compound & symmetry & theory & result \\
\hline
Cs$_2$RbSnSb$_2$ & Ibam & r2SCAN+rVV10 & Im ε$_{inter}$ at ħω = 3 eV 11; Im ε$_{inter}$ at ħω = 5 eV 4.7 \\
NiPd$_2$Zn$_3$ & P$\bar{3}$m1 & DFT-r2SCAN & small-sphere absorption in water over the 400–700 nm range 24 μm²/μm³; small-sphere absorption in water over the 700–1350 nm range 5.9 μm²/μm³ \\
Li$_2$U$_4$W$_4$O$_{25}$ & C2/c & DFT-r2SCAN & ΔH$_f$ -2.77 eV per atom \\
Ni$_2$Si & Cmcm & DFT-r2SCAN & small-sphere absorption in water over the 400–700 nm range 21 μm²/μm³; small-sphere absorption in water over the 700–1350 nm range 4.7 μm²/μm³ \\